ordered Hf0.5Zr0.5O2 [Pc, monoclinic], tantalum atom occupying a hafnium lattice site complexed with a silicon atom occupying a hafnium lattice site, polar orthorhombic phase, Hf and Zr in alternate (001) planes, charge 0, spin 1/2, about C1 symmetry, nucleus: O with 1 Ta at 2.06 Å, 1 Hf at 2.12 Å and 1 Zr at 2.13 Å, 2.06 Å from the atom with the most spin by HSE06 (remark: this charge is never the stable one) -> ¹⁷O principal hyperfine coupling constant (smallest in magnitude) -2.18 MHz, ¹⁷O principal hyperfine coupling constant (middle by magnitude) 6.71 MHz, principal component of A(¹⁷O) with the largest absolute value 8.01 MHz, core-polarization contribution to the ¹⁷O isotropic hyperfine coupling constant 0.65 MHz
Mg1 O1 [Fm-3m, cubic], titanium atom occupying a magnesium lattice site complexed with a fluorine atom occupying an oxygen lattice site, charge +1, spin 1, about C4v symmetry, nucleus: O with 6 Mg at 2.09 to 2.10 Å, 4.69 Å from the atom with the most spin, mean of 4 alike by HSE06 -> ¹⁷O principal hyperfine coupling constant (smallest in magnitude) -0.25 MHz, ¹⁷O principal hyperfine coupling constant (middle by magnitude) -0.26 MHz, principal component of A(¹⁷O) with the largest absolute value -0.66 MHz, core-polarization contribution to the ¹⁷O isotropic hyperfine coupling constant 0.03 MHz
corundum (Al2O3), oxygen interstitial complexed with a germanium atom occupying an aluminum lattice site, charge 0, spin 1/2, about C1 symmetry, nucleus: O with 1 Ge at 1.84 Å, 1 O at 1.85 Å and 2 Al at 1.90 to 2.02 Å, part of the defect, 1.85 Å from the atom with the most spin by HSE06 (remark: this charge is never the stable one) -> ¹⁷O principal hyperfine coupling constant (smallest in magnitude) 7.95 MHz, ¹⁷O principal hyperfine coupling constant (middle by magnitude) 9.64 MHz, principal component of A(¹⁷O) with the largest absolute value -223 MHz, core-polarization contribution to the ¹⁷O isotropic hyperfine coupling constant 66.1 MHz
rutile SnO2, osmium atom occupying a tin lattice site, charge +1, spin 3/2, about D2h symmetry, nucleus: O with 1 Os at 1.96 Å and 2 Sn at 2.11 to 2.13 Å, 1.96 Å from the atom with the most spin, mean of 4 alike by HSE06 -> ¹⁷O principal hyperfine coupling constant (smallest in magnitude) -1.14 MHz, ¹⁷O principal hyperfine coupling constant (middle by magnitude) 4.49 MHz, principal component of A(¹⁷O) with the largest absolute value -12.2 MHz, core-polarization contribution to the ¹⁷O isotropic hyperfine coupling constant 4.60 MHz
cubic Y2O3, oxygen interstitial complexed with a zirconium atom occupying an yttrium lattice site, charge 0, spin 1/2, on the Y site with 6 O at a mean 2.28 Å, about C1 symmetry, nucleus: O with 4 Y at 2.23 to 2.32 Å, 2.82 Å from the atom with the most spin by HSE06 (remark: this charge is never the stable one) -> ¹⁷O principal hyperfine coupling constant (smallest in magnitude) -0.85 MHz, ¹⁷O principal hyperfine coupling constant (middle by magnitude) -0.90 MHz, principal component of A(¹⁷O) with the largest absolute value -14.7 MHz, core-polarization contribution to the ¹⁷O isotropic hyperfine coupling constant 3.72 MHz
monoclinic ZrO2 [P21/c], Rh on Zr's site, charge +2, spin 3/2, about C1 symmetry, nucleus: O with 4 Zr at 2.16 to 2.32 Å, 4.81 Å from the atom with the most spin by HSE06 (remark: a lower, rearranged state exists) -> ¹⁷O principal hyperfine coupling constant (smallest in magnitude) -0.32 MHz, ¹⁷O principal hyperfine coupling constant (middle by magnitude) -0.43 MHz, principal component of A(¹⁷O) with the largest absolute value -4.82 MHz, core-polarization contribution to the ¹⁷O isotropic hyperfine coupling constant 1.13 MHz
rutile TiO2 [P42/mnm], Rh on Ti's site, charge 0, spin 1/2, about C2h symmetry, nucleus: O with 2 Ti at 1.93 to 1.98 Å and 1 Rh at 1.98 Å, 1.98 Å from the atom with the most spin, mean of 2 alike by HSE06 -> ¹⁷O principal hyperfine coupling constant (smallest in magnitude) 3.53 MHz, ¹⁷O principal hyperfine coupling constant (middle by magnitude) 5.49 MHz, principal component of A(¹⁷O) with the largest absolute value -20.6 MHz, core-polarization contribution to the ¹⁷O isotropic hyperfine coupling constant 5.79 MHz
α-quartz SiO2 [P3221], Hf on Si's site next to interstitial Cu, charge 0, spin 1/2, about C1 symmetry, nucleus: O with 1 Si at 1.59 Å and 1 Hf at 1.98 Å, 2.56 Å from the atom with the most spin by HSE06 (remark: this charge is never the stable one) -> ¹⁷O principal hyperfine coupling constant (smallest in magnitude) -30.3 MHz, ¹⁷O principal hyperfine coupling constant (middle by magnitude) -31.0 MHz, principal component of A(¹⁷O) with the largest absolute value -73.8 MHz, core-polarization contribution to the ¹⁷O isotropic hyperfine coupling constant 11.3 MHz
ferroelectric orthorhombic HfO2, hydrogen at an interstitial site complexed with an yttrium atom occupying a hafnium lattice site, charge +1, spin 1/2, about C1 symmetry, nucleus: O with 3 Hf at 2.06 to 2.31 Å and 1 O at 2.36 Å, 2.36 Å from the atom with the most spin by HSE06 (remark: the electron may be partly the host's own) -> ¹⁷O principal hyperfine coupling constant (smallest in magnitude) 6.78 MHz, ¹⁷O principal hyperfine coupling constant (middle by magnitude) 7.73 MHz, principal component of A(¹⁷O) with the largest absolute value -137 MHz, core-polarization contribution to the ¹⁷O isotropic hyperfine coupling constant 41.4 MHz
sinoite (Si2N2O), manganese atom occupying a silicon lattice site, charge 0, spin 3/2, about C1 symmetry, nucleus: O with 1 Si at 1.62 Å and 1 Mn at 1.77 Å, 1.77 Å from the atom with the most spin by HSE06 -> ¹⁷O principal hyperfine coupling constant (smallest in magnitude) 0.12 MHz, ¹⁷O principal hyperfine coupling constant (middle by magnitude) -3.72 MHz, principal component of A(¹⁷O) with the largest absolute value -15.5 MHz, core-polarization contribution to the ¹⁷O isotropic hyperfine coupling constant 3.35 MHz
β-Ga2O3, germanium atom occupying a gallium lattice site complexed with a carbon atom occupying an oxygen lattice site, charge 0, spin 1/2, on the Ga site with 4 O at a mean 1.84 Å and the O site with 3 Ga at a mean 1.87 Å, about C1 symmetry, nucleus: O with 1 Ge at 1.81 Å and 3 Ga at 2.03 to 2.22 Å, 2.96 Å from the atom with the most spin by HSE06 -> ¹⁷O principal hyperfine coupling constant (smallest in magnitude) -4.47 MHz, ¹⁷O principal hyperfine coupling constant (middle by magnitude) -4.66 MHz, principal component of A(¹⁷O) with the largest absolute value -10.4 MHz, core-polarization contribution to the ¹⁷O isotropic hyperfine coupling constant 1.19 MHz
BN [F-43m], O on N's site next to a vacancy of N, charge +1, spin 1/2, about Cs symmetry, nucleus: O with 3 B at 1.54 to 1.55 Å, part of the defect, 2.27 Å from the atom with the most spin by HSE06 (remark: this charge is never the stable one) -> ¹⁷O principal hyperfine coupling constant (smallest in magnitude) -30.7 MHz, ¹⁷O principal hyperfine coupling constant (middle by magnitude) -30.8 MHz, principal component of A(¹⁷O) with the largest absolute value -45.5 MHz, core-polarization contribution to the ¹⁷O isotropic hyperfine coupling constant 3.40 MHz
bixbyite In2O3 [Ia-3], Ga on In's site next to N on O's site, charge +2, spin 1/2, on the In site with 6 O at a mean 2.19 Å, about C1 symmetry, nucleus: O with 1 N at 1.36 Å and 2 In at 2.26 to 2.34 Å, 1.36 Å from the atom with the most spin by HSE06 -> ¹⁷O principal hyperfine coupling constant (smallest in magnitude) 14.7 MHz, ¹⁷O principal hyperfine coupling constant (middle by magnitude) 17.9 MHz, principal component of A(¹⁷O) with the largest absolute value -98.4 MHz, core-polarization contribution to the ¹⁷O isotropic hyperfine coupling constant 30.5 MHz
argutite (GeO2), cobalt atom occupying a germanium lattice site, charge 0, spin 1/2, about D2h symmetry, nucleus: O with 2 Ge at 1.86 to 1.91 Å and 1 Co at 1.87 Å, 1.87 Å from the atom with the most spin, mean of 4 alike by HSE06 -> ¹⁷O principal hyperfine coupling constant (smallest in magnitude) -1.25 MHz, ¹⁷O principal hyperfine coupling constant (middle by magnitude) 11.8 MHz, principal component of A(¹⁷O) with the largest absolute value -14.0 MHz, core-polarization contribution to the ¹⁷O isotropic hyperfine coupling constant -1.23 MHz
zircon-type HfSiO4, yttrium atom occupying a hafnium lattice site, charge 0, spin 1/2, about C1 symmetry, nucleus: O with 1 Si at 1.64 Å and 2 Hf at 2.14 to 2.26 Å, 2.66 Å from the atom with the most spin by HSE06 (remark: the defect's images may have set the spin's place) -> ¹⁷O principal hyperfine coupling constant (smallest in magnitude) -2.67 MHz, ¹⁷O principal hyperfine coupling constant (middle by magnitude) -2.76 MHz, principal component of A(¹⁷O) with the largest absolute value -10.5 MHz, core-polarization contribution to the ¹⁷O isotropic hyperfine coupling constant 1.91 MHz